{"formula": "monoclinic CoPt2Ni8", "sg": "C2/m", "case": "-0.5% equibiaxial strain in (010)", "xc": "HSE", "magnetic moment [Bohr magnetons per atom]": 0.88}
{"formula": "orthorhombic NdIr2Cd", "sg": "Pmma", "case": "lattice parameters set to NdCo2Cd values", "xc": "r²SCAN", "density of states within about 0.2 eV of the Fermi energy [states/eV per atom]": 0.635}